{"compound": "Sc₃Se(1 0 0) surface", "space_group": "Cmcm", "system": "outermost layer Sc₃Se, subsurface Sc₃Se", "method": "r²SCAN", "isotropic part of the surface stress tensor (positive for tension) [N/m]": 1.6}
{"compound": "PuSi(2 1 0) surface", "space_group": "Pnma", "system": "outermost layer Si, subsurface Pu", "method": "r²SCAN", "isotropic part of the surface stress tensor (positive for tension) [N/m]": 0.9}
{"compound": "HgGeSe(1 0 1) surface", "space_group": "P2₁/m", "system": "outermost layer Hg, subsurface Ge and Se", "method": "r2SCAN+rVV10", "isotropic part of the surface stress tensor (positive for tension) [N/m]": 0.5}
{"compound": "K4ZnBi2", "space_group": "C2221", "system": "(110) surface, ending in half a plane of K over K", "method": "r2SCAN+rVV10", "isotropic part of the surface stress tensor (positive for tension) [N/m]": 0.1}
{"compound": "Cu₃SnF₈(1 1 0) surface", "space_group": "C222", "system": "outermost layer half a plane of Cu, subsurface F", "method": "r²SCAN", "isotropic part of the surface stress tensor (positive for tension) [N/m]": -0.6}
{"compound": "CoAs₂(0 1 0) surface", "space_group": "Pnnm", "system": "outermost layer As, subsurface Co", "method": "r²SCAN", "isotropic part of the surface stress tensor (positive for tension) [N/m]": 0.7}
{"compound": "Ta2NiS5", "space_group": "Cmcm", "system": "(041) surface, ending in S (out of 3 S) over S (out of TaS), half a plane of Ta, Ni, S, Ta (out of TaS), 3 S, 2 S (out of 3 S) and TaS", "method": "r2SCAN+rVV10", "isotropic part of the surface stress tensor (positive for tension) [N/m]": 0.2}
{"compound": "hexagonal-diamond Ge", "space_group": "P63/mmc", "system": "(10-10) surface, ending in Ge over Ge", "method": "r²SCAN", "isotropic part of the surface stress tensor (positive for tension) [N/m]": 0.1}
{"compound": "LaNi₂Al₃(1 1 1) surface", "space_group": "Cmcm", "system": "outermost layer NiAl₂, subsurface Al", "method": "r²SCAN", "isotropic part of the surface stress tensor (positive for tension) [N/m]": 1.6}
{"compound": "La₂BiO₂(1 0 1) surface", "space_group": "I4/mmm", "system": "outermost layer half a plane of Bi, subsurface O", "method": "r²SCAN", "isotropic part of the surface stress tensor (positive for tension) [N/m]": 0.4}
{"compound": "Cu2MgSiSe2S2", "space_group": "C2", "system": "(001) surface, ending in half a plane of Mg over Se", "method": "r²SCAN", "isotropic part of the surface stress tensor (positive for tension) [N/m]": 1.1}
{"compound": "Zn2Te3O8", "space_group": "C2/c", "system": "(001) surface, ending in O over Te", "method": "r²SCAN", "isotropic part of the surface stress tensor (positive for tension) [N/m]": -0.1}